Computed values

lanthanum erbium silver silicide (LaErAg<sub>2</sub>Si<sub>2</sub>) [P-3m1, trigonal] by r2SCAN meta-GGA → formation energy -0.61 eV/atom
potassium strontium cadmium telluride (K<sub>2</sub>SrCd<sub>2</sub>Te<sub>4</sub>) [C2/m, monoclinic] by HSE06 hybrid DFT → volume 37.2 Å³/atom
Ni8N [Fm-3m], +1% uniaxial strain along [001] by DFT (PBEsol) → calculated band gap 0.00 eV
intermetallic CeCuPb [P6<sub>3</sub>/mmc, hexagonal] by r2SCAN meta-GGA (remark: doubtful: it relaxed to a cell whose proportions differ from the given one's by over 8%) → net magnetic moment 0.35 μB/atom
intermetallic EuCu<sub>2</sub>Al<sub>3</sub> [P6/mmm, hexagonal] by r2SCAN meta-GGA → volume 17.2 Å³/atom
C<sub>4</sub>H<sub>4</sub>TlI<sub>3</sub>N<sub>2</sub> [P-1, triclinic] by PET-OMat-S+D3(BJ) (machine-learned potential) → volume 20.6 Å³/atom
SbCl5 [P63/mmc] by r2SCAN+D3(BJ) (remark: doubtful) → hole mass (harmonic mean over directions) 3.829 m_e
intermetallic CoAg<sub>3</sub> [Pm-3m, cubic] by HSE06 hybrid DFT → volume 16.7 Å³/atom